Calculated properties

* Y2HfIr3 (P4/mmm), neutral Ir vacancy (12-fold site), 24-atom cell, from the pure elements: GGA-PBEsol energy of formation 1.30 eV
* Pb2GeBr6 (P-31m), neutral Ar interstitial, 27-atom cell, from the pure elements: HSE (remark: doubtful: it includes the strain energy of another functional's geometry) energy of formation 1.19 eV
* Sc4BiSb2 (I-42d), neutral Sb monovacancy (V_Sb), 28-atom cell, from the pure elements: DFT-LDA (remark: doubtful: it includes the strain energy of another functional's geometry) energy of formation 4.06 eV
* Cu2GeSeTe2 (Cmc21), neutral Ge-on-Se antisite (Ge_Se), 36-atom cell, from the pure elements: r²SCAN+SOC (remark: doubtful: it includes the strain energy of another functional's geometry) energy of formation 0.83 eV
* Hg3ZnSe2Te2 (Pm), neutral Zn monovacancy (V_Zn), 32-atom cell, from the pure elements: DFT-LDA energy of formation 1.59 eV
* Ti3Co2Ga3 (P31m), neutral Ga-on-Ti antisite, 24-atom cell, from the pure elements: DFT-LDA (remark: doubtful: it includes the strain energy of another functional's geometry) energy of formation 1.45 eV
* Rb2NaAlH6 (Fm-3m), neutral Na monovacancy (V_Na), 40-atom cell, from the pure elements: HSE (remark: doubtful: it includes the strain energy of another functional's geometry) energy of formation 3.05 eV
* Sr2NiCuAs2 (P-6m2), neutral Cu-on-As antisite (Cu_As) (next to 3 Cu), 24-atom cell, from the pure elements: BEEF-vdW (remark: doubtful) energy of formation 2.40 eV
* NiAu2Sb6 (P-31m), neutral Xe interstitial, 27-atom cell, from the pure elements: HSE (remark: doubtful: it includes the strain energy of another functional's geometry) energy of formation 3.37 eV
* ordered GaAs0.8Sb0.2 (I-4m2), neutral Sb-on-Ga antisite (Sb_Ga) (site 2 of 3), 30-atom cell, from the pure elements: r²SCAN energy of formation 2.75 eV
* Co3AlSi5 (P-1), neutral Si-on-Co antisite (Si_Co) (next to 1 Al and 7 Si), 36-atom cell, from the pure elements: PET-OMat-S (machine-learned potential) energy of formation 1.54 eV
* Fe4RhPt (F-43m), neutral Rh vacancy, 24-atom cell, from the pure elements: mBEEF energy of formation 2.35 eV